DFT results

AgFePd6 (#123) by PET-OMat-S (machine-learned potential) => elastic constant C44 77.02 GPa, Poisson's ratio (Hill average) 0.346, longitudinal speed of sound in a polycrystal 4.394 km/s, transverse speed of sound in a polycrystal 2.131 km/s, elastic Debye temperature 287.4 K